Computed values

* CsZr14Ga4Si8Sb2 [Immm, No. 71]: DFT-r2SCAN volume 20.1 Å³/atom
* AcO [Fm-3m, No. 225]: DFT-r2SCAN volume 19.3 Å³/atom
* Ca8As2S5 [C2/m, No. 12], treated as non-magnetic: DFT-r2SCAN volume 25.1 Å³/atom
* ordered Mg1.5Cd0.5RhCuSb2 [Pm, No. 6]: r2SCAN+rVV10 volume 19.9 Å³/atom
* CoVO4 [C2/m, No. 12]: r2SCAN+U volume 10.6 Å³/atom
* MgMo9Zn7Al18Ge [P1, No. 1]: DFT-r2SCAN volume 15.2 Å³/atom
* ScW2Mo [P4/nmm]: DFT-PBEsol volume 17.2 Å³/atom
* LiBa2Sr2BiTe3 [P63/mmc, No. 194]: r2SCAN+rVV10 volume 37.2 Å³/atom
* Mg2AlSbO6 [R3, No. 146]: DFT-r2SCAN volume 10.2 Å³/atom
* La32RuBi15Sb16 [Pm-3m, No. 221]: r2SCAN+rVV10 volume 35.2 Å³/atom
* Ga2SiTe [P-4m2]: r2SCAN+rVV10 volume 25.4 Å³/atom
* Cs4KVWO4F8 [Pmm2, No. 25]: DFT-r2SCAN volume 19.7 Å³/atom
* Co2Ga2Rh3Te8 [P-3m1]: r2SCAN+rVV10 volume 23.5 Å³/atom
* ordered Sn0.125Ge0.75Si0.125 [R3m, No. 160]: DFT-HSE06 volume 23.9 Å³/atom
* PaCo4Sn [R3m, No. 160]: DFT-r2SCAN volume 14.9 Å³/atom
* Ba8SnO6 [I4/mmm, No. 139]: DFT-r2SCAN volume 25.8 Å³/atom